Calculated properties

| Formula | Symmetry | System | Functional | Remark | Result |
|---|---|---|---|---|---|
| gas-phase oxidative addition Rh(EtCp) + HF → RhH(EtCp)F | - | - | ωB97X-D3(BJ) | - | activation entropy at 298 K and 1 bar (from separated reactants, triplet path) -128.2 J/(mol K); zero-point contribution to the activation enthalpy (from separated reactants, triplet path) -5.0 kJ/mol |
| interstitial H in amorphous InGaZnO4 of low density (4.75 g/cm³) | - | - | HSE06 (relaxed in HSE06) + transition-state theory with r2SCAN prefactors | a learned potential made the glass; the activation energy is too high, to judge by measurements | standard deviation over samples of the activation energy of the defect's diffusivity (charge +1, 100 to 400 °C) 0.28 eV |
| aqueous cleavage of the Ge-Si bond of GeH-Si at a corner of a ten-atom cage cut from silicon and capped with H, as on a (111) face, with Si elsewhere (a cluster model of SiGe) by OH⁻ | - | 3 extra explicit H2O, [etchant] = 1 M, direct route, no adduct | PBE0-D3(BJ)/SMD//B3LYP-D4 | this method missed its lab check; ωB97M-V's barriers for Ge and SiGe are far above those from measured etch rates | log10 of the Eyring rate per bond in s⁻¹ (25 °C, 1 mol/L of etchant) -9.3 |
| fluorinated α-Al2O3(0001), with 15.3 F per nm² | - | reaction Al(CH3COO)* + F* + CH3COOH(g) → Al(CH3COO)2* + HF(g) at a top Al atom (originally bonded to 3 O and 3 F), 1.37 nm² cell | ωB97M-V//r2SCAN+rVV10 | not checked against measurements | reaction energy of the ligand's uptake 0.61 eV |
| single layer of SnS-type SiS | - | zigzag polar variant, lattice held at that of the polar form | r²SCAN | not checked against measurements; the gap closes away from the polar form, so it's sensitive to the k-mesh; the gap closes, so it's sensitive to the k-mesh | energy relative to the polar form 1530.75 meV per 4-atom cell |
| a-InGaZnO (In:Ga:Zn = 2:1:2) | - | O atom (bonded to 1 In, 1 Ga and 1 Zn; 2.77 Å from the defect) at interstitial H (charge -1; as a hydroxyl; nearest metals In at 2.7 Å, Zn at 2.7 Å, Zn at 2.7 Å, Ga at 2.9 Å and Zn at 3.0 Å) | HSE06 on r2SCAN geometries | such values missed their lab check; a learned potential made the glass; metals trap two of the electrons, and in HSE06 such forms are almost never as stable as charge +1; includes a lasting rearrangement of the glass | quadrupole coupling C_Q of ¹⁷O 5.07 MHz |
| cyclo[C(CH2CH3)CH2CH2CHCH]* splitting into EtCpH* and H* on (100)-oriented Rh | - | EtCpH: 1-ethylcyclopentadiene | r2SCAN+rVV10//rev-vdW-DF2 | the same calculation in rev-vdW-DF2 missed its lab check | activation barrier from the adsorbed reactant 0.09 eV |
| bare GeO2(110) in the rutile structure | - | ordered monolayer of the amine C10H6F17N (R-NH2 → RNH2*, R = 1H,1H,2H,2H-perfluorodecyl), Γ = 2.24 molecules nm⁻², 2/cell | r2SCAN+rVV10 on rev-vdW-DF2 geometries | not checked against measurements; sensitive to the slab's thickness | reaction energy per molecule (from the uncoated surface and the gas, negative if favourable) -2.85 eV |
| Si dangling bond (backed by three C) with As in place of the Si near the interface of nitrided SiO2 on the polar faces of 4H-SiC | - | 4H-SiC (0001) Si-face/SiO2 after nitridation, interface 1, 0.7 Å into the 4H-SiC | HISS | one site in one model; the same calculation in HSE06 missed its lab check | transition level above valence band of 4H-SiC (+1/0) 0.49 eV |
| α-cristobalite SiO2(101) surface with 4.9 single silanol groups per nm² | - | N atom (in a molecule with no bond to the surface; bonded to H and 2 C; accepting an H bond from O) of intact adsorbed HNEt2, coverage 0.61 × 10¹⁴ cm⁻² | r2SCAN on r2SCAN+rVV10 geometries | at best metastable, as a reacted form is lower | Bader charge of N (ground state) -1.14 e; Bader charge of N (with the core hole, counting its charge) -1.17 e; adsorbate's gain of Bader electrons with the core hole (which overstates the charge transfer) 0.11 |
| InP | - | Pt atom occupying an In lattice site (PtIn), charge +1, spin 1, about Cs symmetry, nucleus: In with 4 P at 2.55 to 2.60 Å, 4.13 Å from the atom with the most spin, mean of 2 alike | HSE06 | the ground state is unsure; rough, as it's sensitive to the k-mesh; the isotropic part lacks core polarization | isotropic ¹¹⁵In hyperfine coupling a 44.5 MHz; axial ¹¹⁵In hyperfine coupling b (A∥ = a + 2b) 6.02 MHz |
| bare Ge(100), with buckled dimers (p(2×2)) | - | reaction Ti(OiPr)4 → Ti(OiPr)3* + OiPr* (dissociative adsorption), 1.28 nm² cell | HSE06-D3(BJ)//r2SCAN+rVV10 | r2SCAN+rVV10 missed its lab check on barriers; a lower path may exist; crowded by its periodic images | activation barrier (from the adsorbed state) 0.19 eV; transition-state energy (relative to the separated reactants) -1.83 eV; reverse barrier 0.19 eV; overall barrier (largest rise from any state to a later one) 0.19 eV |
| ordered Hf0.5Zr0.5O2 | Pc, No. 7 | Al–W defect pair (AlZr–WHf), polar orthorhombic phase, Hf and Zr in alternate (001) planes, charge -3, spin 1, about C1 symmetry, nucleus: Hf with 7 O at 2.07 to 2.22 Å, 3.31 Å from the atom with the most spin | HSE06 | hardly checked against measurements for such a metal; the isotropic part lacks core polarization | isotropic ¹⁷⁷Hf hyperfine coupling a 4.98 MHz; axial ¹⁷⁷Hf hyperfine coupling b (A∥ = a + 2b) 0.42 MHz |
| amorphous Ga-Zn oxide (Ga:Zn = 1:2) | - | O atom (bonded to 4 Zn; 3.33 Å from the defect) at interstitial H (charge +1; as a hydroxyl; nearest metals Zn at 2.4 Å, Zn at 2.5 Å, Zn at 2.6 Å, Zn at 3.2 Å and Zn at 3.2 Å) | LAK on r2SCAN geometries | such values missed their lab check; a learned potential made the glass; the sign means little, as η is near 1 | quadrupole coupling C_Q of ¹⁷O 2.53 MHz |
| aqueous scission of the Si-Si bond in Si(OH)-Si by HF2⁻ together with NH4⁺ at the corner of a 10-atom silicon cage terminated with H, a cluster model of Si (111) | - | 3 extra explicit H2O, [preassociated etchant] = 1 M, associative mechanism | B3LYP-D4/C-PCM | this method missed its lab check | Gibbs energy rise at 25 °C (between the two points that set ωB97M-V's barrier) 83.5 kJ/mol |
| substitutional O on the N site near the interface of Al2O3 on GaN(0001) | - | d = 1.1 Å from interface 2 into GaN, (000-1) N-face of GaN abutting Al2O3, NN: 1 Al + 3 Ga | HSE06 | one site in one model; one charge is only metastable; this method missed its lab check | transition level above valence band of GaN (+1/-1) 3.95 eV; transition level below conduction band of GaN (+1/-1) -0.73 eV; transition level above valence band of amorphous Al2O3 (+1/-1) 5.40 eV; transition level below conduction band of amorphous Al2O3 (+1/-1) 0.04 eV |
| the transition state of the gas-phase ligand exchange CoCl2 + Si2H6 → CoHCl + SiH3SiH2Cl | - | quartet path | ωB97X-D3(BJ) | - | Si-Cl distance (forming bond) 2.28 Å; Si-Cl Mayer bond order (forming bond) 0.72 |
| amorphous gallium-zinc oxide (5:1 Ga:Zn) | - | Zn atom (bonded to 5 O at 1.92 to 2.27 Å), pristine, quenched model 7 | r2SCAN with semicore states | such values missed their lab check; a learned potential made the glass; the sign means little, as η is near 1 | quadrupole coupling C_Q of ⁶⁷Zn 16.7 MHz |
| amorphous Ga-Zn oxide (Ga:Zn = 1:5) | - | O atom (bonded to 1 Ga and 3 Zn; 3.14 Å from the defect) at an O vacancy (charge 0; the missing O was bonded to 4 Zn; nearest metals Zn at 1.6 Å, Zn at 1.7 Å, Zn at 1.9 Å, Zn at 2.4 Å and Zn at 3.1 Å) | r²SCAN | such values missed their lab check; a learned potential made the glass | quadrupole coupling C_Q of ¹⁷O 2.62 MHz; field-gradient asymmetry η 0.65 |
| gas-phase dissociative ionization e⁻ + BMe2(CH2Ph) → BMe2 + CH2Ph⁺ + 2 e⁻ | - | - | PBE0-D3(BJ)//ωB97X-D3(BJ) | not checked against measurements | thermochemical threshold energy at 0 K 11.02 eV |
| polar orthorhombic (Pca21) Hf0.75Zr0.25O2 with Ge on 3.12% of the cation sites | - | stress-free, single Hf23Zr8GeO64 special quasirandom structure, collective polarization reversal through the Pbcm intermediate with oxygen crossing the cation planes | r²SCAN | not checked against measurements | switching barrier 174.5 meV per formula unit; energy of the reversed state relative to the start, with the dopants left in place -0.5 meV per formula unit; spontaneous polarization (half the charge switched along c) 73.4 μC/cm² |
| bare Cu(100) substrate | - | ordered monolayer of the carboxylic acid C8H8O2 (R-COOH → RCOO* + ½ H2, R = benzyl), Γ = 3.94 molecules nm⁻², 2/cell | r2SCAN+rVV10 on rev-vdW-DF2 geometries | not checked against measurements | reaction energy per molecule (from the uncoated surface and the gas, negative if favourable) -1.69 eV; work function of the uncoated surface 4.67 eV |
| amorphous In-Ga-Zn oxide (In:Ga:Zn = 1:1:4) | - | Zn atom (with a share of the trapped electrons; neighbours O at 1.98, 2.04 and 2.13 Å; nearest metal Ga at 2.56 Å; 1.64 Å from the defect) at an O vacancy with one H 2.1 Å away (charge -1; as H on metal; the missing O was bonded to 1 Ga and 2 Zn; the metals nearest to the vacant site are Ga at 1.5 Å, Zn at 1.6 Å, Zn at 1.9 Å, Ga at 3.3 Å and Zn at 3.4 Å) | r²SCAN | not checked against measurements; a learned potential made the glass; it may ionize in a larger cell; metals trap two of the electrons, and in HSE06 such forms are almost never as stable as charge +1; without the cell's charged background, about 0.2 eV higher per unit of positive charge; with the core hole its sign may differ | initial-state Zn 1s binding-energy shift (relative to its element's mean in the defect-free film) 0.70 eV; initial-state Zn 1s binding-energy shift (relative to the same atom without the defect) 0.89 eV |
| cubic IrAl | Pm-3m, No. 221 | Ag diffusion by exchange with a vacancy, substitutional on the Al site, paired with V_Al | r²SCAN | not checked against measurements; the ideal crystal is unstable in this method; activation energies built on it missed their lab check | migration barrier (in all three dimensions) 2.63 eV; top of the highest hop in which the guest moves (above the lowest guest-vacancy pair) 2.63 eV |
| cyclo[CCCH2CH2CH(O)CCH2CH] adsorbed on Ir(100) | - | - | r2SCAN+rVV10//rev-vdW-DF2 | the same calculation in rev-vdW-DF2 missed its lab check | formation energy (against H2O(g), CH4(g) and H2(g)) 7.12 eV |
| a-InGaZnO (In:Ga:Zn = 3:2:1) | - | O atom (bonded to 1 In and 2 Ga at 1.88 to 2.21 Å), pristine, quenched model 6 | r2SCAN with semicore states | such values missed their lab check; a learned potential made the glass | quadrupole coupling C_Q of ¹⁷O 5.19 MHz |
| gaseous Ti(OH)3 | - | name: trihydroxotitanium | binary-encounter-Bethe (BEB) theory on G0W0 levels//ωB97X-D3(BJ) | not checked against measurements | electron-impact ionization rate coefficient (Maxwellian electrons, kT = 2 eV) 2.8e-16 m³/s; electron-impact ionization rate coefficient (Maxwellian electrons, kT = 3 eV) 2.1e-15 m³/s; electron-impact ionization rate coefficient (Maxwellian electrons, kT = 5 eV) 1.3e-14 m³/s; electron-impact ionization rate coefficient (Maxwellian electrons, kT = 10 eV) 6.7e-14 m³/s |
| the reaction Si2H6* + Br* → SiH3SiH2* + HBr* on Si-terminated tetragonal MoSi2(112) precovered with 6.5 Br per nm² | - | 1.24 nm² cell | optB88-vdW//rev-vdW-DF2 | the same calculation in rev-vdW-DF2 missed its lab check on clean surfaces' barriers; the layer has a lower arrangement that the search missed; the barrier may be too high, as the path starts above the reactants' lowest state; the surface itself rearranges; the layer rearranges into a higher form than its reference, and a lower one may exist | energy of the transition state less that on the clean surface, both relative to the gas 1.49 eV |
| GaAlSb2 | P-4m2 | B on Sb's site, an ordered alloy | r2SCAN+rVV10 | - | Bader charge of the B atom (defect charge -2) -1.74 e |
| cubic BN | - | S–vacancy defect pair (SN–VB), charge +1, spin 1/2, about Cs symmetry, nucleus: B with 3 N at 1.53 to 1.55 Å and 1 S at 1.88 Å, 3.1 Å from the atom with the most spin, mean of 2 alike | r2SCAN on HSE06 geometries | may be spin-contaminated; in a test radical the isotropic part was over 25% off the all-electron value | isotropic ¹¹B hyperfine coupling a 15.0 MHz; axial ¹¹B hyperfine coupling b (A∥ = a + 2b) 4.52 MHz |
| gas-phase dissociation Cu(nacnac)(CNMe)⁻ → Cu(CNMe) + nacnac⁻ | - | CNMe: methyl isocyanide, nacnac: N,N'-dimethyl-2,4-pentanediiminato | ωB97M-V//ωB97X-D3(BJ) | not checked against measurements; the ion is at best metastable; a dipole-bound anion wouldn't show in this basis | dissociation energy at 0 K 2.35 eV |
| dissociation of adsorbed Al(N(CH3)2)3Br into adsorbed Al(N(CH3)2)3 and adsorbed Br on Al-terminated D0₂₃-ZrAl3(110) | - | - | optB88-vdW//rev-vdW-DF2 | the same calculation in rev-vdW-DF2 missed its lab check | activation barrier from the adsorbed reactant 0.64 eV |